Formula, Space group, expt., Theory, Remark, Formation energy [eV/atom]
NaInS2, R-3m, -, DFT-PBE, doubtful: it includes the strain energy of another functional's geometry, -0.89
GeHf2O6, C222, -, DFT-PBEsol, -, -2.64
WMoTe4, Pmn21, -, rev-vdW-DF2, -, -0.09
spinel ZnCr2Se4, -, -, PET-OMat-S (machine-learned potential), -, -0.60
Mg5ZnO6, Cmmm, -, MACE-MPA-0+D3(BJ) (machine-learned potential), -, -2.73
CdI2-type ferrous bromide, P-3m1, formation enthalpy = -251 kJ/mol (298 K), RPBE, doubtful: it includes the strain energy of another functional's geometry, -0.42
Sr2ZnTeO6, Fm-3m, -, revTPSS, -, -2.06
Sr6MgCdIr2O12, R32, -, MACE-MPA-0 (machine-learned potential), -, -2.26